Calculations on a (010) film of Ag5AlLa6 (~8 Å slab cut parallel to {110} of the cubic parent structure, with Zn occupying the outermost Ag sites) with HSE12s (remark: doubtful) yield a density of states N(E) averaged over approximately E_F ± 0.2 eV of 0.811 states/eV per atom.
Calculations on cadmium substituting for lithium in AsLiRb2 (space group No. 63) (1 of 8 replaced) with r2SCAN yield an a of 10.66 Å, a b of 8.297 Å, a cell length c of 6.237 Å, an avg. dopant–NN distance (2 neighbors) of 2.598 Å and a relative change in volume per atom of 1.734 %.